Compound & Space group & Case & Functional & Remark & E_vac − EF [eV] & experiment \\
\hline
2H-niobium(IV) sulfide & - & nanosheet, 2-layer & PBE+SOC & - & 6.10 & - \\
PtPdTe2Se2 & #6 & nanosheet, 2-layer & optB88-vdW & doubtful & 5.42 & - \\
ordered Zr0.5Ti0.5Si & - & (100)-oriented film, approximately 8 Å thick, indexed in the ordered unit cell, with V on the outermost Ti sites & DFT (r2SCAN) & doubtful & 3.94 & - \\
AuGe2 & - & (311)-oriented film, ~8 Å thick, outermost Ge replaced by Sn & DFT (PBEsol) & - & 4.40 & - \\
LiFeI4 & #12 & nanosheet, 2-layer & rev-vdW-DF2 & - & 5.92 & - \\
CrTi3ZrN5 (1 1 0) surface & #107 & film thickness 8.6 Å & DFT (r2SCAN) & - & 2.72 & - \\
yttrium (Y) & - & (0001)-oriented film, ~11 Å thick, outermost Y replaced by Hf & DFT (PBE) & - & 3.92 & - \\
CrFeTe2 & Imm2 & (010) surface, 17.1 Å film & AM05 & - & 4.43 & - \\
monoclinic argentic oxide (0 0 1) surface & - & film thickness 5.4 Å & DFT (r2SCAN) & - & 6.12 & - \\
rock-salt gallium mononitride (0 0 1) surface & - & film thickness 10.7 Å & WC & - & 4.81 & GaN (P63mc): work function = 4.1 eV \\
ordered MoAs0.5P0.5 (1 0 0) surface & #31 & film thickness 8.3 Å & DFT-LDA & - & 4.48 & - \\
orthorhombic zirconium ruthenium phosphide (0 0 1) surface & - & film thickness 10.9 Å & r2SCAN+rVV10 & - & 3.50 & - \\
AgTiGe & - & (10-10)-oriented film, approximately 12 Å thick, indexed in the ordered unit cell, with Tl on the outermost Ag sites & DFT (r2SCAN) & doubtful & 3.56 & - \\
Hf2Zr2Se5Te3 & Pm & sheet, 2 layers & PBE+D3(BJ) & doubtful & 4.88 & - \\
MoAl12 (0 0 1) surface & #204 & film thickness 11.3 Å & DFT (PBE) & - & 4.06 & - \\
HfN & P63/mmc & (10-10) surface, 5.5 Å film & DFT (PBE) & - & 3.89 & HfN (Fm-3m): work function = 3.7 eV \\